Task: estimate the r2SCAN+rVV10 result for the etch step (*O)3Si(OH) + HF(g) → (*O)2SiF(OH) + *OH (HF breaking the Si-O back bond, with a neighbouring group of the surface as the proton's relay) on SiO2(101) (α-cristobalite) with a surface hydroxyl density of 4.9 nm⁻² in the form of single silanols (1.63 nm² cell).
Answer: Bader charge of the reacting Si atom at the transition state 3.35 e and Bader charge of the reacting F atom at the transition state -0.87 e

Q: What does ωB97M-V/SMD//B3LYP-D4 give for the aqueous cleavage of the In-P bond of In(OH)2(H2O)-PH2 (a cluster model of InP) by HCl (3 further explicit waters, etchant at 1 mol/L, its parts already together, a path on which the metal first binds the new group) (remark: this method missed its lab check; includes the metal's uptake of water; the metal may hold too few waters)?
A: The electronic energy of the product complex relative to the separated reactants is -96.2 kJ/mol.

Q: What does binary-encounter-Bethe (BEB) theory on Hartree-Fock orbitals with an ωB97M-V threshold give for gaseous SiH3(NMe2) (name: (dimethylamino)silane) (remark: not checked against measurements)?
A: The electron-impact ionization rate coefficient (Maxwellian electrons, kT = 2 eV) is 3.5e-16 m³/s, the electron-impact ionization rate coefficient (Maxwellian electrons, kT = 3 eV) is 2.5e-15 m³/s, the electron-impact ionization rate coefficient (Maxwellian electrons, kT = 5 eV) is 1.6e-14 m³/s and the electron-impact ionization rate coefficient (Maxwellian electrons, kT = 10 eV) is 8.2e-14 m³/s.

Task: estimate the rev-vdW-DF2 result for the Si(CH3)(N(C(CH3)(NCH3))(CH3)) adsorbate on a Ni(111) slab.
Answer: shortest bond from adsorbate N to surface Ni 1.95 Å, shortest bond from adsorbate Si to surface Ni 2.16 Å, longest C-N bond length within the adsorbate 1.48 Å, C-C bond length within the adsorbate 1.50 Å, N-Si bond length within the adsorbate 1.92 Å and Si-C bond length within the adsorbate 1.89 Å

Q: What does harmonic transition-state theory on optB88-vdW//rev-vdW-DF2 give for the reaction Ru(chd)(CO)3* + O* → Ru(CO)3* + cyclo[CH(O)CH2CH2CHCHCH]* on Ru(0001) precovered with 5.0 O per nm² (1.59 nm² cell, chd: 1,3-cyclohexadiene) (remark: the same calculation in rev-vdW-DF2 missed its lab check on clean surfaces' barriers; the layer rearranges into a higher form than its reference, and a lower one may exist; only an estimate, as no saddle converged; may be too fast, as any rise to the separated fragments isn't counted)?
A: The log10 of the forward rate constant in s⁻¹ (200 °C, per site at unit coverages) is -13.7, the log10 of the forward rate constant in s⁻¹ (300 °C, per site at unit coverages) is -8.9 and the log10 of the forward rate constant in s⁻¹ (400 °C, per site at unit coverages) is -5.5.

Task: estimate the ωB97X-D3(BJ) result for gaseous RuCp(SiH3)(CO)2⁺ (doublet, cation of: dicarbonyl(cyclopentadienyl)(silyl)ruthenium).
Answer: Hirshfeld charge on the Ru atom 0.36 e, Hirshfeld charge on the cyclopentadienyl ligand 0.36 e, Hirshfeld charge on the silyl ligand 0.06 e, Hirshfeld charge on each carbonyl ligand 0.11 e, Hirshfeld spin population on the Ru atom 0.60 and Hirshfeld spin population on the cyclopentadienyl ligand 0.19

Task: estimate the r²SCAN result for cubic CdTe (cadmium telluride) (No. 216) (in tension along [100], other stresses relaxed) (remark: past the first instability in r2SCAN).
Answer: true tensile stress (at 47.5% tensile strain) 12.4 GPa

Task: estimate the TASK result for interstitial H near the interface of nitrided SiO2 on 4H-SiC(11-20) (5.3 Å into the 4H-SiC from interface 2, bonded to 1 C + 1 Si at charge +1, bonded to 4 Si at charge -1) (remark: one site in one model; a metastable level in HSE06; the same calculation in HSE06 missed its lab check).
Answer: transition level above valence band of 4H-SiC (+1/0) 2.24 eV

Q: What does HSE06//r2SCAN+rVV10 give for AlN(0001) with 1.0 × 10¹⁴ HF/cm² adsorbed on an initial termination of 75% Al–NH2 and 25% Al–NH3 (1.00 nm² cell) (remark: the polar slab has an unscreened field)?
A: The highest occupied level of the slab's upper half (relative to vacuum) is -5.57 eV and the lowest unoccupied level of the slab's upper half (relative to vacuum) is -0.75 eV.

Task: estimate the HSE result for rhombohedral CdMo6Se8 (cadmium molybdenum selenide) (No. 148) (r2SCAN structure).
Answer: ballistic conductance per area (across the (0001) plane) 0.129 ×10¹⁵ S/m², ballistic conductance per area (across the (10-10) plane) 0.127 ×10¹⁵ S/m², ballistic conductance per area (across the (11-20) plane) 0.126 ×10¹⁵ S/m² and ballistic conductance per area (across the (10-11) plane) 0.130 ×10¹⁵ S/m²

Task: estimate the harmonic transition-state theory on optB88-vdW//rev-vdW-DF2 result for the reaction IrHF5* → IrF5* + H* on Al/Ir-terminated IrAl(110) (remark: the same calculation in rev-vdW-DF2 missed its lab check on barriers).
Answer: log10 of the forward rate constant in s⁻¹ (200 °C) 12.9, log10 of the forward rate constant in s⁻¹ (300 °C) 12.9, log10 of the forward rate constant in s⁻¹ (400 °C) 12.9 and log10 of the backward rate constant in s⁻¹ (300 °C, per site at unit coverages) 3.3

Task: estimate the HSE result for an N dangling bond (backed by two Si) near the interface of Si3N4 on Si(001) (4.2 Å into the amorphous Si3N4 from interface 2) (remark: one site in one model; one charge is only metastable; this method missed its lab check).
Answer: transition level above valence band of Si (+1/0) -1.31 eV